## C3H20N4S10 (Fmm2)
r2SCAN+D3(BJ) results
mean electron mass: 1.01 m_e

## WTi2Ge2Si4 (C2/m)
PET-MAD-S 1.6 (machine-learned potential) results
remark: without LO-TO splitting
top optical phonon: 354 cm-1

## Sn2Cd2S3Se (Pmm2), at the lattice parameters of Pb2Cd2S3Se
TASK results
theoretical smallest direct gap: 1.489 eV

## K5BiO5 (C2/m)
r²SCAN results
volume: 18.9 Å³/atom

## MoVPt2S8 (P2), on the lattice of MoVPt2Se8
rev-vdW-DF2 results
density of states within about 0.4 eV of the Fermi level: 0.403 states/eV per atom
spin polarisation near the Fermi level: -17.18 %
largest spin moment on one atom: 0.704 μB

## MnPtNiSn (F-43m), at 4 GPa
GGA-PBEsol results
net moment: 1.00 μB/atom

## Li2InScSSe3 (P1)
GGA-PBEsol results
volume: 25.0 Å³/atom

## BeZnSeTe (Pmm2), (010) in-plane biaxial strain of -1%
r²SCAN results
energy relative to the unstrained cell: 1.844 meV/atom
mean in-plane stress, positive in tension: -1.320 GPa

## Ti3VN4 (Cmmm), (001) in-plane biaxial strain of -1.5%
r²SCAN results
longest distance from Ti to its first shell of neighbours: 2.102 Å
strain normal to the (001) plane: 0.944 %

## B7P2AsSb4 (R3m)
DFT-LDA results
remark: doubtful: it includes the strain energy of another functional's geometry
energy of formation: 0.19 eV/atom

## ZrVSe4 (P2/m)
vdW-DF-C09 results
net moment: 0.19 μB/atom

## ordered In0.5Al0.5As (P3m1), (11-20) in-plane biaxial strain of -1%
r²SCAN results
volume: 25.2 Å³/atom

## Sn3Si2 (R-3m), -1% biaxial strain in the (0001) plane
r²SCAN results
theoretical band gap: 0.00 eV

## CPb3 (Pmmn)
HSE results
theoretical band gap: 0.00 eV

## ScIn2SiS2 (C2/c), at 1 GPa
WC results
density of states within about 0.4 eV of the Fermi level: 0.271 states/eV per atom

## MnPdNi (C2/m), under 7.5 GPa
GGA-PBEsol results
volume: 12.3 Å³/atom